{"compound": "Mg2Zn3S2Se3", "space_group": "R3m, rhombohedral", "method": "r²SCAN+rVV10", "effective mass of electrons [m₀]": 0.18}